Task: estimate the HSE06 result for Sn$_3$Ca$_2$O$_8$ in C2/m, #12 (temperature: 300).
Answer: κ$_{ph}$ at 300 K along the most thermally conductive direction, from the BTE at the HSE06 level 12.60 W m-1 K-1, orientation-averaged phonon thermal conductivity at 300 K excluding phonon-isotope scattering (BTE with the HSE06 hybrid functional) 10.41 W m-1 K-1, 4-phonon scattering normalised by total scattering for heat-transporting modes at 300 K (phonon Boltzmann equation, HSE06 hybrid DFT) 3.2 %, Λ$_{50}$ at 300 K (phonon BTE, HSE06) 64.7 nm, aa component of the lattice thermal conductivity tensor at 300 K (phonon Boltzmann equation, DFT-HSE06) 7.86 W m-1 K-1 and κ$_{ph}$,b (300 K, HSE06 BTE) 11.17 W m-1 K-1

Task: estimate the r2SCAN result for InCsO$_2$ in P6$_3$/mmc, #194.
Answer: crystallographic density D$_x$ 6.85 g/cm^3, formation energy ΔE$_{cp}$ relative to the most competing phases 43 meV atom⁻¹ and cohesion energy 3.83 eV/atom